Q: What does DFT (PBE) give for Mn2NF2Cl (Pmmm) (remark: not the ground state)?
A: The density of states within about 0.2 eV of the Fermi energy is 0.469 states/eV per atom, the spin polarization near the Fermi level is 72.32 % and the max. atomic spin moment ms is 3.500 μB.

Q: What does DFT (PBEsol) give for Li3Ag (Fm-3m)?
A: The density of states within about 0.2 eV of the Fermi energy is 0.374 states/eV per atom, the mean Fermi speed is 7.494 10⁵ m/s, the Hill-averaged shear modulus GH is 8.25 GPa, the VRH Young's modulus is 22.55 GPa, the single-crystal elastic constant C11 is 30.14 GPa and the single-crystal elastic constant C12 is 27.54 GPa.

Q: What does DFT (PBE) give for Al4NPSb2 (R3m)?
A: The density of states within about 0.2 eV of the Fermi energy is 0.127 states/eV per atom.

Task: estimate the MS2 result for Pb2NbSnS6 (P4/mmm).
Answer: density of states within about 0.2 eV of the Fermi energy 0.185 states/eV per atom

Q: What does DFT (PBE) give for kappa-Co3AlC (Pm-3m) (remark: doubtful)?
A: The density of states within about 0.2 eV of the Fermi energy is 0.502 states/eV per atom.

Q: What does DFT (PBEsol) give for ScTaPd6 (P4/mmm) (+1.5% uniaxial deformation along [001]) (remark: doubtful)?
A: The density of states within about 0.2 eV of the Fermi energy is 0.222 states/eV per atom.

Q: What does PBEsol+SOC give for GePbCSn (P3m1)?
A: The density of states within about 0.2 eV of the Fermi energy is 0.496 states/eV per atom and the mean Fermi speed is 6.570 10⁵ m/s.

Q: What does DFT (PBE) give for CaCu5-type YCo5 ((0001) biaxial strain, ε∥ = +2.25%, ε⊥ = 0)?
A: The density of states within about 0.2 eV of the Fermi energy is 1.567 states/eV per atom, the spin polarization near the Fermi level is -79.77 % and the max. atomic spin moment ms is 1.573 μB.
Experimentally, unstrained YCo5 (CaCu5 type, P6/mmm) has an ordered moment of 1.77 μB (for Co, 2c site, neutron diffraction).

Task: estimate the DFT (PBE) result for InSn (Cmme) ((100) in-plane biaxial strain of -4.5%) (remark: doubtful: the k-mesh, or the interpolation on it, may be too coarse).
Answer: density of states within about 0.2 eV of the Fermi energy 0.556 states/eV per atom and mean Fermi speed 9.270 10⁵ m/s

Task: estimate the DFT (PBE) result for bcc W.
Answer: density of states within about 0.2 eV of the Fermi energy 0.459 states/eV per atom, mean Fermi speed 8.012 10⁵ m/s, Hill-averaged shear modulus GH 150.0 GPa, VRH Young's modulus 386.5 GPa, single-crystal elastic constant C11 514.3 GPa and single-crystal elastic constant C12 199.3 GPa
Measurements on it find a shear modulus of 160 GPa (isotropic-solid value), a Young's modulus of 415 GPa (293 K), a C11 of 501 GPa (bcc, single crystal, 298 K) and a C12 of 198 GPa (bcc).

Q: What does DFT (PBEsol) give for Nb3V2N5 (R-3m)?
A: The density of states within about 0.2 eV of the Fermi energy is 0.603 states/eV per atom.

Q: What does DFT (PBEsol) give for Mn6IrPd (P-6m2) (-0.8% uniaxial deformation along [0001])?
A: The density of states within about 0.2 eV of the Fermi energy is 0.742 states/eV per atom.

Q: What does WC give for PdAuSn8 (C222) ((100) in-plane biaxial strain of +1.5%) (remark: doubtful)?
A: The density of states within about 0.2 eV of the Fermi energy is 0.427 states/eV per atom.

Task: estimate the DFT (LDA) result for Mn2SeTe (P-6m2) ((11-20) in-plane biaxial strain of -1%) (remark: doubtful).
Answer: density of states within about 0.2 eV of the Fermi energy 0.178 states/eV per atom

Task: estimate the DFT (PBE) result for VMnAl2B2 (Amm2) ((001) in-plane biaxial strain of +2%).
Answer: density of states within about 0.2 eV of the Fermi energy 0.405 states/eV per atom, spin polarization near the Fermi level 19.56 % and max. atomic spin moment ms 1.141 μB

Q: What does DFT (LDA) give for Na4PNF2 (P3m1) (external pressure of 9 GPa)?
A: The density of states within about 0.2 eV of the Fermi energy is 0.144 states/eV per atom.

Task: estimate the rev-vdW-DF2 result for TiTaAlC (P-3m1) ((0001) biaxial strain, ε∥ = +3%, ε⊥ = 0).
Answer: density of states within about 0.2 eV of the Fermi energy 0.306 states/eV per atom

Task: estimate the DFT (r2SCAN) result for CSi3 (P3m1) ((0001) biaxial strain, ε∥ = +2.4%, ε⊥ = 0).
Answer: density of states within about 0.2 eV of the Fermi energy 0.087 states/eV per atom and mean in-plane normal stress in the tension-positive convention 6.082 GPa

Task: estimate the DFT (LDA) result for ZrTa3Ge4 (Pmm2).
Answer: density of states within about 0.2 eV of the Fermi energy 0.456 states/eV per atom

Task: estimate the DFT (PBE) result for NiAg (P-6m2) (remark: doubtful).
Answer: density of states within about 0.2 eV of the Fermi energy 1.050 states/eV per atom and spin polarization near the Fermi level -43.13 %

Q: What does PBE+D3(BJ) give for PtSeTe (P3m1)?
A: The density of states within about 0.2 eV of the Fermi energy is 0.340 states/eV per atom and the mean Fermi speed is 5.410 10⁵ m/s.

Task: estimate the AM05 result for BiInO2Te (I4mm).
Answer: density of states within about 0.2 eV of the Fermi energy 0.180 states/eV per atom

Q: What does DFT (PBE) give for LaYGa2S6 (P4/mmm)?
A: The density of states within about 0.2 eV of the Fermi energy is 0.222 states/eV per atom.

Task: estimate the DFT (LDA) result for TaNbN2 (P4/mmm).
Answer: density of states within about 0.2 eV of the Fermi energy 0.414 states/eV per atom and mean Fermi speed 8.464 10⁵ m/s

Task: estimate the DFT (LDA) result for TiSi2-type TiGe2.
Answer: density of states within about 0.2 eV of the Fermi energy 0.378 states/eV per atom

Q: What does LDA+SOC give for B1-MoN (Fm-3m)?
A: The density of states within about 0.2 eV of the Fermi energy is 0.813 states/eV per atom and the mean Fermi speed is 6.301 10⁵ m/s.

Q: What does DFT (PBEsol) give for CrZrHfN3 (I4mm) (constrained to the CrTiHfN3 lattice)?
A: The density of states within about 0.2 eV of the Fermi energy is 0.319 states/eV per atom, the spin polarization near the Fermi level is -7.04 % and the max. atomic spin moment ms is 2.104 μB.

Task: estimate the DFT (LDA) result for NbV (Cmmm) ([100]–[001] shear strain: +1.5%).
Answer: density of states within about 0.2 eV of the Fermi energy 1.594 states/eV per atom and mean Fermi speed 4.031 10⁵ m/s

Task: estimate the AM05 result for WReO6 (P4/mmm).
Answer: density of states within about 0.2 eV of the Fermi energy 0.162 states/eV per atom

Q: What does PW91 give for NbMoN2 (P-3m1) (-1% uniaxial deformation along [0001])?
A: The density of states within about 0.2 eV of the Fermi energy is 0.383 states/eV per atom.

Task: estimate the DFT (PBEsol) result for ScNi2Si2 (I4/mmm).
Answer: density of states within about 0.2 eV of the Fermi energy 0.672 states/eV per atom, direction-averaged Drude plasma frequency 5.107 eV, in-plane Drude plasma frequency 4.436 eV, Drude ħω_p (c-axis component) 6.238 eV, direction-averaged ρλ 8.917 10⁻¹⁶ Ω m² and resistivity–mean free path product in the basal plane 11.19 10⁻¹⁶ Ω m²

Q: What does DFT (LDA) give for a free-standing 2D crystal of Ga2Se2Te?
A: The density of states within about 0.2 eV of the Fermi energy is 0.276 states/eV per atom.